B2IrMo2 [Pnnm] by r2SCAN → bulk modulus K 326 GPa
Cl6NaV2 [C2/m] by r2SCAN+U → volume per atom 23 A^3/atom
H2NaO8P2Sc [Cc] by r2SCAN+SOC → energy separation of the spin-split valence bands 0.00 meV, spin-splitting energy ΔE (CB) 0.00 meV
Hf2RhAu [P4/mmm] by r2SCAN → per-atom electron population of the occupied Hf(5d) states 3.0, occupied Hf 5d band centre relative to EF -2.89 eV, per-atom electron population of the occupied Rh(4d) states 8.3, occupied Rh 4d band centre relative to EF -3.39 eV, per-atom electron population of the occupied Au(5d) states 9.5, occupied Au 5d band centre relative to EF -5.49 eV
ordered ScRh2Ga0.5Al0.5 [P4/mmm] by r2SCAN → density of electronic states at εF 0.12 per eV per atom
IrSeI [C2/m] by HSE06 → computed E_gap 1.6 eV
Pt9CuGa2 [P4/mmm] by r2SCAN → closest Pt–Cu contact distance 2.74 Å, closest Pt–Ga contact distance 2.74 Å, shortest Pt–Pt distance 2.74 Å
Na3LaSc2Te6 [C2/m] by r2SCAN+rVV10 → computed E_gap 1.3 eV
SrEuH2Br2 [P4mm], 151Eu Mössbauer spectrum by r2SCAN → isomer shift (IS) at the Eu site relative to EuF3 -13.3 mm/s, eQV_zz(Eu) 6.89 mm/s, electric field gradient Vzz at Eu 5.48 ×10²¹ V/m², η of the EFG at Eu 0.00
C5H3N3O2 [P21/c] by r2SCAN+rVV10 → formation energy from the elements -0.3 eV atom⁻¹
Co8Fe [I4/mmm] by r2SCAN → CIE L* 83, CIELAB a* (+ red, − green) -1, b* 7, CIELAB chroma 7
Ba4FO3 [Pm-3m] by r2SCAN → density of electronic states at εF 0.24 per eV per atom
CaCuPuSe3 [Cmcm] by r2SCAN → volume per atom 24 A^3/atom
CoCu2F6Na [P1] by r2SCAN+U → formation energy from the elements -2.1 eV atom⁻¹
AsBi4La5 [I4/mmm] by r2SCAN+rVV10 → R at λ = 450 nm 38 %, R at λ = 550 nm 37 %, R at λ = 633 nm 35 %, R at λ = 650 nm 36 %
Y3CBi [Pm-3m] by r2SCAN → volume-specific absorption cross-section σ_abs/V of a small sphere in H₂O (400–700 nm) 19 μm²/μm³, volume-specific absorption cross-section σ_abs/V of a small sphere in H₂O (700–1350 nm) 9.2 μm²/μm³